rev-vdW-DF2//r²SCAN+rVV10 predicts that the etch step (*N)SiF3 + CH3F(g) → *N(CH3) + SiF4(g) (CH3F breaking the last Si-N back bond; once the site has reacted with 2 HF) on amorphous Si3N4 with 4.3 F and 4.3 NH per nm² (at the Si that starts bonded to F at 1.57, F at 1.58, F at 1.58 and N at 1.67 Å, whose 1.67 Å bond breaks, 1.16 nm² cell) (remark: not checked against measurements; its edge-sharing tetrahedra may be unusually reactive; one patch of a glass that a learned potential made; one site of one small amorphous model; the surface is metastable, as it has a lower form) has a ΣE(isolated products) − ΣE(isolated reactants) of -0.67 eV, a reaction energy from separated reactants to adsorbed products of -0.94 eV and a desorption energy of the gas-phase product of 0.27 eV.

r²SCAN with HSE06 band edges predicts that Ir on the Sc site (IrSc) in ordered Sc<sub>0.125</sub>Al<sub>0.875</sub>N in #8 (an ordered alloy, in the growth that favours it most, with chemical potentials relative to the elements of 0 eV for Ir and -3.33 eV for Sc) (remark: the host itself is unstable; the chemical potentials are unsure; an unsure finite-size correction; not checked against measurements) has a ΔE<sub>f</sub>(q = +3) with the Fermi energy at the VBM of -0.57 eV, a ΔE<sub>f</sub>(q = -3) with the Fermi energy at the VBM of 17.09 eV and a ΔE<sub>f</sub>(q = -4) with the Fermi energy at the VBM of 22.43 eV.

HSE06 predicts that interstitial O near the interface of Al2O3 on cation-terminated In0.5Ga0.5As(001) (0.8 Å into the In0.5Ga0.5As from interface 2, the lower cation-terminated (001) face of In0.5Ga0.5As against Al2O3, bonded to 1 As + 1 In at charge 0, bonded to 1 Ga + 2 In at charge -2) (remark: one site in one model; this method missed its lab check) has a Hubbard U of the defect level, U_eff, with q = -1 as the middle charge state of -1.92 eV.

DD-PBE0 on HSE06 geometries gives Ni on the Zr site (NiZr) in monoclinic zirconia (charge +1, spin 1/2, about C1 symmetry, nucleus: Zr with 7 O at 2.03 to 2.47 Å, 2.47 Å from the atom with the most spin) (remark: hardly checked against measurements for such a metal; a lower, rearranged state exists; the isotropic part is numerically unsure by about 3 MHz; the isotropic part lacks core polarization) a ⁹¹Zr Fermi contact term A<sub>iso</sub> of 6.44 MHz.

HSE06 gives interstitial Cr in zinc-blende SiGe in F-43m (an ordered alloy, charge +1, spin 5/2, about Td symmetry, nucleus: Ge with 4 Si at 2.40 to 2.46 Å and 1 Cr at 2.82 Å, 2.82 Å from the atom with the most spin, mean of 6 alike) (remark: the isotropic part lacks core polarization) a germanium-73 hyperfine tensor eigenvalue closest to zero of 0.20 MHz, an intermediate-magnitude principal value of the ⁷³Ge hyperfine tensor of -0.31 MHz and a largest-magnitude principal value of the ⁷³Ge hyperfine tensor of -2.00 MHz.

HSE06 gives Hf on Al's site next to a vacancy of N in wurtzite AlN in P63mc (charge -1, spin 1/2, about C1 symmetry, nucleus: Hf with 4 N at 2.09 to 2.93 Å, part of the defect and with the most spin) (remark: hardly checked against measurements for such a metal; the orbital term is left out, and may be large; the isotropic part lacks core polarization) a ¹⁷⁷Hf HFC principal value A<sub>ii</sub> (lowest in magnitude) of 7.20 MHz, a ¹⁷⁷Hf principal hyperfine coupling constant (middle by magnitude) of 23.3 MHz and a ¹⁷⁷Hf HFC principal value A<sub>ii</sub> (greatest in magnitude) of 101 MHz.

PW6B95-D3(BJ)//ωB97X-D3(BJ) predicts that the ligand-exchange pathway from ZrF<sub>4</sub> + SiCl<sub>4</sub> to ZrClF<sub>3</sub> + SiCl<sub>3</sub>F in the gas phase (remark: not checked against measurements) has a H(products) − H(reactants) at 298 K of -29.3 kJ/mol.

r²SCAN on HSE06 geometries predicts that Cr on the Si site (CrSi) in sinoite (disilicon dinitride oxide) (charge 0, spin 1, about C1 symmetry) has a sum of Cr atomic spin populations of 1.85 electrons, a sum of N atomic spin populations of 0.06 electrons, a sum of O atomic spin populations of 0.03 electrons and a sum of Si atomic spin populations of 0.06 electrons.

transition-state theory on rev-vdW-DF2//r²SCAN+rVV10 predicts that the reaction WF5* → WF4* + F* (further dissociation; following WF6 → WF5* + F*; the grafted W is bonded to one O of the surface) on bare (10-10)-oriented wurtzite ZnO substrate (1.34 nm² cell) (remark: not checked against measurements) has a decadic logarithm of the kinetic constant in 1/s for an intermediate crossing the barrier at 100 °C of 6.4, a decadic logarithm of the kinetic constant in 1/s for an intermediate crossing the barrier at 200 °C of 7.9, a decadic logarithm of the kinetic constant in 1/s for an intermediate crossing the barrier at 300 °C of 8.9 and a decadic logarithm of the kinetic constant in 1/s for an intermediate crossing the barrier at 400 °C of 9.6.

harmonic transition-state theory on RPBE//rev-vdW-DF2 predicts that the reaction SiHCl3* → SiHCl2* + Cl* on Ru/Si-terminated CsCl-type RuSi(110) precovered with 16.5 Ru per nm² (0.97 nm² cell) (remark: the program warned about an electronic state; the saddle is mainly another motion than the bond's breaking; further bonds break past the saddle) has a log10 of the reaction probability per gas-surface collision at 300 °C of -9.3.

HSE06 on r²SCAN geometries gives an O atom (bonded to 1 In and 3 Zn; 2.91 Å from the defect) at an O vacancy with one H 4.2 Å away (charge -1; as H on metal; the missing O was bonded to 4 Zn; the metals nearest to the vacant site are Zn at 1.5 Å, Zn at 1.7 Å, In at 2.1 Å, Zn at 2.7 Å and Zn at 3.3 Å) in amorphous phase of In-Ga-Zn-O with 1:1:4 cation stoichiometry (remark: such values missed their lab check; a learned potential made the glass; it may ionize in a larger cell; metals trap two of the electrons, and in HSE06 such forms are almost never as stable as charge +1; the sign means little, as η is near 1) a NQCC C_Q for ¹⁷O of 2.94 MHz.

RPBE at r²SCAN's lattice predicts that Al on C's site next to B on C's site in C in Fd-3m (charge -1, C3v symmetry, atom: the defect's B, with 3 C and 1 Al as neighbours) has a highest single-atom vibrational wavenumber with all other atoms frozen of 1035 1/cm.